[DFT (r2SCAN)] silicon carbide in P63mc, no. 186, Si_C at the C core of the basal-plane 90° Shockley partial dislocation, 4H polytype, Burgers vector 1/3⟨1-100⟩, line along ⟨11-20⟩, glide plane (0001), core structure: glide set, with the single-period reconstruction, one defect per 12.3 Å of line: distance from Si to its nearest atom (at the core, charge 0) = 1.88 Å, Löwdin charge of Si (at the core, charge 0) = 0.19 e, distance of its best site from the core's centre (charge 0) = 0.6 Å, excess Voronoi volume of its best site in the clean core (charge 0) = -7.6 %
[DFT (r2SCAN)] boron arsenide in F-43m, no. 216, silicon on the boron sublattice at the As-core 30° Shockley partial dislocation, Burgers vector 1/6⟨112⟩, line along ⟨110⟩, glide plane (111), core structure: glide set, with its core atoms paired along the line, one defect per 13.5 Å of line: distance from Si to its nearest atom (at the core, charge -1) = 2.26 Å, Löwdin charge of Si (at the core, charge -1) = 0.28 e, distance of its best site from the core's centre (charge -1) = 1.6 Å, excess Voronoi volume of its best site in the clean core (charge -1) = -0.2 %
[DFT (r2SCAN)] gallium phosphide in F-43m, no. 216, Si substituting for Ga at the Ga-core Lomer edge dislocation, Burgers vector 1/2⟨110⟩, line along ⟨110⟩, glide plane (001), core structure: 5/7 ring, one defect per 15.4 Å of line (remark: the crystal between the cell's cores is strongly sheared): distance from Si to its nearest atom (in the bulk, charge +1) = 2.29 Å, Löwdin charge of Si (in the bulk, charge +1) = 0.47 e